Task: estimate the r2SCAN+rVV10 result for C₁₂H₁₈N₂O₄ (space group P2₁).
Answer: hole effective mass along b 5.3 m₀ and effective hole mass along a direction 3° from the a axis 23 m₀

Q: What does DFT (r2SCAN) give for Sr₂LuSbO₆ (space group R3̄)?
A: The conduction-band density-of-states effective mass is 0.40 m₀, the NC (300 K) is 6.3e+18 per cm³, the gap to the next-higher conduction band is 2.00 eV, the mh is 1.7 m₀, the valence-band density-of-states effective mass is 4.6 m₀ and the Nv at 300 K is 2.5e+20 per cm³.

Task: estimate the DFT (r2SCAN) result for Ir4Al8B (space group I41/acd).
Answer: average volume per atom 14.7 Å³ per atom

Q: What does r2SCAN+rVV10 give for Cs₂ThTe₃ (space group C2/m)?
A: The energy separation between the two highest valence bands is 0.06 eV.

Task: estimate the r2SCAN+rVV10 result for Rb₃TaPoSe₃ (space group R3m).
Answer: first-neighbor distance r(Ta–Se) 2.39 Å, first-neighbor distance r(Ta–Po) 2.76 Å and first-neighbor distance r(Rb–Se) 3.46 Å

Task: estimate the hybrid DFT (HSE06) result for NaLaNiWO₆ (space group P2₁/m).
Answer: size of the largest magnetic moment inside any nickel atomic sphere 1.72 μB

Task: estimate the r2SCAN + SOC result for ordered SrCd₀.₅Zn₀.₅OS (space group P3m1).
Answer: energy separation of the spin-split valence bands 0.00 meV and spin splitting of the conduction band 0.00 meV

Task: estimate the DFT (r2SCAN) result for Zr₆CoNi (space group Amm2).
Answer: rigidity modulus 38.0 GPa, Young's modulus of elasticity 102 GPa, Poisson's coefficient ν 0.34, ρ_calc 6.97 g/cm3, bulk modulus under hydrostatic loading 107 GPa and A^U 0.15

Q: What does r2SCAN+rVV10 give for LiCeIBr₄ (space group C2/m)?
A: The energy above the convex hull is 144 meV atom⁻¹, the atomisation energy per atom is 3.51 eV atom⁻¹, the ρ_calc is 4.06 g/cm3 and the formation energy with SOC is -1.602 eV atom⁻¹.

Q: What does DFT (r2SCAN) give for PdCu₂Zn₈ (space group Imm2)?
A: The real part of the relative permittivity at 633 nm is -9.6 and the imaginary part of the dielectric function at 633 nm is 17.

Q: What does DFT (r2SCAN) give for PbBe₂(BO₃)₂ (space group P1̄)?
A: The CBM effective mass is 1.10 m₀.

Q: What does hybrid DFT (HSE06) give for Na₂MgRhF₈ (space group Cmmm)?
A: The size of the largest magnetic moment inside any rhodium atomic sphere is 0.61 μB.